RPBE run on single Ru adatom on the Cu(111) surface whose outermost layer is one-quarter Pb (remark: the same calculation in r2SCAN+rVV10 missed its lab check on metal adatoms; the adatom is metastable, as it's lower once it enters or rearranges the surface; functionals disagree on its spin; the added element's arrangement is assumed) finished: E_ads (vs. isolated atom, negative = bound) = -3.585 eV
HSE06 at r²SCAN's lattice run on α-Al₂O₃, hydrogen–vacancy complex (Hᵢ–V_Al), charge -2, C1 symmetry, local vibrational mode: the 3rd highest of 3, a bend or wag of H across its bond to O finished: harmonic vibrational frequency = 932 1/cm
HSE06 run on Si₄O₅N₂/Si(001) interface, Si dangling bond (backed by three Si, a model of the Pb1 centre) near the interface, 1.0 Å into the Si from interface 2, total charge -1, reaction: Si-H → bare Si + H in a nearby bond (remark: one path at one site in one model; a carrier stays in the bands, so the reacting atoms have another charge; this method missed its lab check) finished: activation energy of the forward reaction = 2.48 eV
ωB97M-V//ωB97X-D3(BJ) run on BF + H₂O⁺ product channel in the gas-phase dissociation of BF(OH₂)⁺ (remark: not checked against measurements) finished: E_diss at 0 K = 4.44 eV
scalar-relativistic r²SCAN run on an isolated pair of neutral Se and Pd atoms, lowest electronic state found, the interaction energy over the bare nuclei's repulsion (remark: not checked against measurements) finished: V(r)/[Z₁Z₂e²/(4πε₀r)] at a separation of 1.4 Å = 0.00144, V(r)/[Z₁Z₂e²/(4πε₀r)] at a separation of 1.5 Å = 0.000869, V(r)/[Z₁Z₂e²/(4πε₀r)] at a separation of 1.6 Å = 0.000466, V(r)/[Z₁Z₂e²/(4πε₀r)] at a separation of 1.8 Å = -8.7e-06, V(r)/[Z₁Z₂e²/(4πε₀r)] at a separation of 2 Å = -0.000222
r²SCAN+rVV10 run on Pd single atom on defective free-standing 1H-MoS₂ monolayer with one missing Mo atom, at the lowest-energy site finished: magnitude of z relative to the sheet midplane = 0.18 Å, electrons lost by Pd according to Bader charge analysis = 0.37 e, local magnetic moment on the Pd atom from Hirshfeld partitioning = 0.00 μ_B, total spin moment M_tot = 0 μ_B, distance of closest approach between Pd and S atoms = 2.32 Å, distance of closest approach between Pd and Mo atoms = 2.80 Å
PBE0-D3(BJ) on r²SCAN+rVV10 geometries run on a-SiOC (9 at.% C, H-free, Si₄₂C₁₀O₆₄ supercell), reaction Si-O + H2 → Si-H + H-O of one molecule with one Si-O bond, attack on Si bonded to 4 O, cleaving one typical 1.61 Å bond to O that bridges 2 Si at 121° (remark: the glass is a bond-switching model) finished: calculated Γ-point band gap of the cell before the molecule is introduced = 7.16 eV, calculated reactant-state energy gap of the cell at the Gamma point (molecule alongside) = 7.18 eV
B2GP-PLYP-D3(BJ)//ωB97X-D3(BJ) run on electron-impact polar dissociation of LiI gas to I⁻ + Li⁺ (remark: not checked against measurements) finished: 0 K thermochemical threshold energy = 6.00 eV
r²SCAN+rVV10 run on GaN(0001) with H background coverage around the reaction site, reaction CH3* + H* → CH4(g) (recombinative desorption) at two neighbouring top atoms (Al-CH3 and Ga-H), θ(H) = 3/4, in-plane cell area 1.05 nm² (remark: not checked against measurements) finished: overall reaction energy, products separated = 2.17 eV
PBE0-D3(BJ)//ωB97X-D3(BJ) run on the gas-phase dissociative electron attachment e⁻ + LaH → La + H⁻ (remark: not checked against measurements; includes a large, rough spin-orbit shift; an atom's spin-orbit lowering may be too small) finished: 0 K thermochemical threshold energy = 2.02 eV
PBEsol run on Ge-substituted Pbca Hf₀.₅Zr₀.₅O₂ (antipolar orthorhombic), Ge/(all cations) = 25%, no applied stress, one SQS realization with cell contents Hf₁₂Zr₁₂Ge₈O₆₄ (remark: not checked against measurements; the monoclinic phase is strongly distorted) finished: E − E_mono = 131.2 meV per formula unit
scalar-relativistic PBE0 run on two-atom system of uncharged Si and Ir in free space, head-on impact, CM-frame energies, lowest electronic state obtained (remark: not checked against measurements) finished: classical turning point at 1000 eV = 0.570 Å, classical turning point at 3000 eV = 0.3997 Å
PBEsol run on H-segregated Mo(001)/TiN(001) coincidence interface, 0.79 nm² of interface per solute atom, surface cell ratio 8:9, relative rotation 45°, residual TiN strain -0.7% / -0.7% (remark: the same calculation in r2SCAN missed its lab check; an idealized interface, with no sites tried inside the TiN) finished: Δ(2γ_int) per solute atom in the Rice-Wang model, solute on the Mo fracture surface (negative = embrittling) = -0.51 eV
LDA run on GaN (wurtzite), Mg content 16.7% and Zr content 16.7% of cation sites, (0001) film, +2% biaxial strain, one Ga₃₂Mg₈Zr₈N₄₈ SQS (remark: not checked against measurements) finished: unit-cell dimension a = 3.326 Å, cell parameter c = 5.063 Å
LAK on r²SCAN geometries run on non-crystalline In-Ga oxide of metal composition In:Ga = 1:2, O atom (bonded to 1 In and 2 Ga; 2.65 Å from the defect) at an O vacancy holding one H (charge -1; as H on metal; the missing O was bonded to 2 In and 2 Ga; nearest metals Ga at 1.9 Å, Ga at 2.4 Å, In at 2.5 Å, In at 2.6 Å and In at 2.7 Å) (remark: such values missed their lab check; a learned potential made the glass; metals trap two of the electrons, and in HSE06 such forms are almost never as stable as charge +1) finished: ¹⁷O quadrupolar coupling constant C_Q = 5.21 MHz
rev-vdW-DF2//r²SCAN+rVV10 run on a-SiO₂ (4.1 OH/nm²), reaction O-[C3H9Si]* + HfCp(NMe2)3 → O-Hf(C5H5)(NMe2)2* + [C3H9Si]NMe2 (HfCp(NMe2)3 = (cyclopentadienyl)tris(dimethylamido)hafnium) at a full inhibitor layer of (dimethylamino)trimethylsilane (bound by SiMe3(NMe2) + H* → SiC3H9* + C2H7N; 2.8 per nm²), lateral cell area: 1.45 nm² (remark: not checked against measurements; one patch of a glass that a learned potential made; the slab has a lower form) finished: reaction energy from the separated reactants to the adsorbed products = -0.04 eV, reaction energy between isolated reactants and isolated products = -0.12 eV
RPBE//r²SCAN+rVV10 run on bare TiN(100), inhibitor layer of methanesulfonic acid (bound by MeSO3H → CH3SO3* + ½ H2), 1.78 nm² cell (remark: r2SCAN+rVV10 missed its lab check on layers' densities and losses) finished: reaction energy per newly adsorbed molecule as the surface density rises from 1.7 to 2.2 molecules/nm² = -1.70 eV, reaction energy per newly adsorbed molecule as the surface density rises from 2.2 to 3.4 molecules/nm² = -1.21 eV, reaction energy per newly adsorbed molecule as the surface density rises from 3.4 to 3.9 molecules/nm² = -0.87 eV, reaction energy per newly adsorbed molecule as the surface density rises from 3.9 to 4.5 molecules/nm² = -0.72 eV, reaction energy per newly adsorbed molecule as the surface density rises from 4.5 to 5 molecules/nm² = -0.06 eV, reaction energy per newly adsorbed molecule as the surface density rises from 5 to 5.6 molecules/nm² = -0.28 eV
PBEsol run on β-Si₃N₄(0001) (NH₂: 6.0 nm⁻², NH: 6.0 nm⁻²), band of the rock of NH2 bonded to Si (5 modes per cell) at the reacting site before the step N-H* + Hf(NMe2)4 → N-Hf(NMe2)3* + HNMe2, lateral cell size 1.5 nm² (remark: not checked against measurements; rough, from few k-points) finished: absolute IR intensity A per cell (E ∥ surface, both directions summed) = 550 km/mol
CCSD(T)//ωB97X-D3(BJ) run on the gas-phase dissociative ionization e⁻ + GaMe2(NMe2) → GaMe(NMe2) + CH3⁺ + 2 e⁻ (remark: not checked against measurements) finished: 0 K thermochemical threshold energy = 13.12 eV
TASK on r²SCAN+rVV10 geometries run on 2H-MoSe2 (P63/mmc) with Br on 1.56% of the Se sites (5.0×10²⁰ cm⁻³), bulk layered crystal, periodic array of neutral dopants, at the undoped r2SCAN+rVV10 lattice, no spin-orbit coupling (remark: not checked against measurements; its carriers are neither clearly free nor bound; the conduction band edge is ill-defined) finished: shift on doping of the fourth-lowest level into which the conduction band edge splits (majority spin) = 0.064 eV, spectral weight of the fourth-lowest level into which the conduction band edge splits (majority spin) = 16 %
r²SCAN+rVV10 run on lone cobalt (Co) atom on free-standing pristine monolayer h-BN, lattice stretched 6% in both in-plane directions, at its landing site (remark: this method missed its lab check) finished: magnitude of z relative to the sheet midplane = 1.72 Å
harmonic transition-state theory on optB88-vdW//rev-vdW-DF2 run on CH₂CCHC(CH₂)OH_ad → CH₂CCHC(CH₂)O_ad + H_ad on the (010) facet of ScSi terminated by both Sc and Si (axis lengths c < a < b) (remark: the same calculation in rev-vdW-DF2 missed its lab check on barriers) finished: log₁₀ of the forward rate constant kf (s⁻¹) at 200 °C = 9.6, log₁₀ of the forward rate constant kf (s⁻¹) at 300 °C = 10.2, log₁₀ of the forward rate constant kf (s⁻¹) at 400 °C = 10.6, log10 of the site-normalized backward rate constant in s⁻¹ at unit coverages, 300 °C = -1.6, log10 of the reactive sticking coefficient at 300 °C = 0.0
B2GP-PLYP-D3(BJ)//ωB97X-D3(BJ) run on Sc(OH)⁻ + O dissociation channel of electron attachment to an isolated ScO(OH) molecule (remark: not checked against measurements) finished: 0 K thermochemical threshold energy = 6.29 eV
HSE06 run on InGaZnO₄ in P2/m, vacancy–magnesium complex (V_Zn–Mg_Zn), Ga and Zn ordered in rows, charge -1, spin 1/2, about C1 symmetry, nucleus: Ga with 4 O at 1.82 to 1.89 Å, 2.39 Å from the atom with the most spin (remark: this charge is never the stable one) finished: nuclear quadrupole coupling constant (NQCC) of gallium-69 = -20.0 MHz, quadrupolar asymmetry parameter ηQ = 0.65, integrated spin magnetization in the atom's Voronoi volume = -0.005 electrons, s-orbital spin population in the atom's PAW sphere = -0.003 electrons, spin-up minus spin-down p occupation in the atom's PAW sphere = -0.005 electrons, d contribution to the site's PAW-sphere spin magnetisation = 0.002 electrons